Simulation summary

TaMoSe3Te (P3m1) was studied in DFT-LDA, where its average DOS within approximately ±0.2 eV of the Fermi level equals 0.585 states/eV per atom.

A sheet of SrZrTe6 (+3.6% biaxial strain in its plane) was studied in DFT (PBEsol), where its average DOS within approximately ±0.2 eV of the Fermi level equals 0.485 states/eV per atom and its average in-plane stress (tensile positive) equals 5.510 N/m.

CoZnAsBr (R3m) ((0001)-plane biaxial strain: +1.2%) was studied in DFT (PBEsol), where its average DOS within approximately ±0.2 eV of the Fermi level equals 0.388 states/eV per atom, its average Fermi velocity equals 3.744 10⁵ m/s, its ΔE vs. the undeformed cell equals 1.208 meV atom⁻¹ and its average in-plane stress (tensile positive) equals 0.911 GPa.

A freestanding sheet of ordered Zr0.5Ti0.5Te2 (ε_biax = +1.5% in plane) was studied in WC, where its average DOS within approximately ±0.2 eV of the Fermi level equals 0.378 states/eV per atom.

Within WC, Ti2TaMo3 (Cmmm) ((001)-plane biaxial strain: +2%) is found to have an average DOS within approximately ±0.2 eV of the Fermi level of 1.015 states/eV per atom.

cubic zirconium(III) nitride ((001)-plane biaxial strain: +1.5%) was studied in vdW-DF2, where its average DOS within approximately ±0.2 eV of the Fermi level equals 0.382 states/eV per atom, its average Fermi velocity equals 9.081 10⁵ m/s, its ΔE vs. the undeformed cell equals 8.046 meV atom⁻¹ and its average in-plane stress (tensile positive) equals 6.731 GPa.

Within DFT (PBEsol), MnCoNi6 (P4/mmm) ((001)-plane biaxial strain: -1.6%) is found to have an average DOS within approximately ±0.2 eV of the Fermi level of 1.164 states/eV per atom, a near-EF spin polarization of -60.20 %, a largest local spin magnetic moment μ_spin of 3.171 Bohr magnetons, a ΔE vs. the undeformed cell of 4.921 meV atom⁻¹ and an average in-plane stress (tensile positive) of -4.865 GPa.

Within DFT (PBE), Bi2Mn2O3Se2 (I4/mmm) (+1% uniaxial strain parallel to [100]) (remark: not the ground state) is found to have an average DOS within approximately ±0.2 eV of the Fermi level of 0.326 states/eV per atom, a near-EF spin polarization of -1.15 %, a largest local spin magnetic moment μ_spin of 3.507 Bohr magnetons, a ΔE vs. the undeformed cell of 0.462 meV atom⁻¹ and a σ_uniaxial (tensile > 0) of 0.876 GPa.

CsCl-type VMn was studied in DFT (PBE), where its average DOS within approximately ±0.2 eV of the Fermi level equals 0.376 states/eV per atom and its average Fermi velocity equals 4.766 10⁵ m/s.

Within DFT (PBEsol), bcc elemental ruthenium is found to have an average DOS within approximately ±0.2 eV of the Fermi level of 1.849 states/eV per atom and an average Fermi velocity of 3.849 10⁵ m/s.

Within DFT (PBE), rutile vanadium(IV) oxide (P4_2/mnm) is found to have an average DOS within approximately ±0.2 eV of the Fermi level of 0.503 states/eV per atom, a near-EF spin polarization of 99.45 % and a largest local spin magnetic moment μ_spin of 1.198 Bohr magnetons.

Ru3Ir (P-3m1) ((11-20)-plane biaxial strain: +1%) was studied in DFT (PBEsol), where its average DOS within approximately ±0.2 eV of the Fermi level equals 0.833 states/eV per atom, its ΔE vs. the undeformed cell equals 6.124 meV atom⁻¹ and its average in-plane stress (tensile positive) equals 7.337 GPa.

TlGaBi2 (P4/mmm) ((001)-plane biaxial strain: -1%) was studied in DFT-LDA (remark: doubtful), where its average DOS within approximately ±0.2 eV of the Fermi level equals 0.443 states/eV per atom and its average Fermi velocity equals 6.551 10⁵ m/s.

Within DFT-LDA, YZrS2 (R-3m) (at 3 GPa) is found to have an average DOS within approximately ±0.2 eV of the Fermi level of 0.460 states/eV per atom and an average Fermi velocity of 7.528 10⁵ m/s.

Within rSCAN, MnPt2Al (Fm-3m) is found to have an average DOS within approximately ±0.2 eV of the Fermi level of 0.423 states/eV per atom, an average Fermi velocity of 7.972 10⁵ m/s, a near-EF spin polarization of -16.90 % and a largest local spin magnetic moment μ_spin of 4.041 Bohr magnetons.

CoNi2Si6 (I4/mmm) (sheared by +4.5% between the [001] and [100] axes) was studied in DFT (PBE), where its average DOS within approximately ±0.2 eV of the Fermi level equals 0.178 states/eV per atom, its ΔE vs. the undeformed cell equals 8.229 meV atom⁻¹ and its τ equals 4.503 GPa.

CoCrGe2 (P21) (-3% uniaxial strain along [001], other dimensions held) was studied in vdW-DF2, where its average DOS within approximately ±0.2 eV of the Fermi level equals 0.700 states/eV per atom, its near-EF spin polarization equals -12.50 % and its largest local spin magnetic moment μ_spin equals 0.865 Bohr magnetons.

Within DFT (PBE), PdAuAgSn (R-3m) is found to have an average DOS within approximately ±0.2 eV of the Fermi level of 0.333 states/eV per atom.

indium metal (Pm-3m) (under an applied pressure of 1 GPa) was studied in PBE+D3(BJ), where its average DOS within approximately ±0.2 eV of the Fermi level equals 0.524 states/eV per atom, its average Fermi velocity equals 13.85 10⁵ m/s, its elastic stiffness constant C11 equals 99.96 GPa, its elastic stiffness constant C12 equals 16.71 GPa and its elastic stiffness constant C44 equals -6.24 GPa.

Within DFT (PBEsol), La2RuCuSb4 (P-4m2) is found to have an average DOS within approximately ±0.2 eV of the Fermi level of 0.736 states/eV per atom and a largest local spin magnetic moment μ_spin of 0.000 Bohr magnetons.

Within DFT (PBEsol), Ni3Cu3Sn2 (Amm2) is found to have an average DOS within approximately ±0.2 eV of the Fermi level of 0.548 states/eV per atom.

Within DFT (PBEsol), antifluorite dimagnesium plumbide (-1.5% uniaxial strain parallel to [001]) is found to have an average DOS within approximately ±0.2 eV of the Fermi level of 0.098 states/eV per atom, a ΔE vs. the undeformed cell of 0.817 meV atom⁻¹ and a σ_uniaxial (tensile > 0) of -0.712 GPa.

Within r2SCAN meta-GGA, TiRu3Al6 (Amm2) ((010)-plane biaxial strain: -1%) is found to have an average DOS within approximately ±0.2 eV of the Fermi level of 0.344 states/eV per atom, a ΔE vs. the undeformed cell of 3.054 meV atom⁻¹ and an average in-plane stress (tensile positive) of -3.573 GPa.

Within DFT (PBE), AuAg2Pb2 (Aea2) (keeping the AuAg2In2 lattice) (remark: doubtful) is found to have an average DOS within approximately ±0.2 eV of the Fermi level of 0.316 states/eV per atom.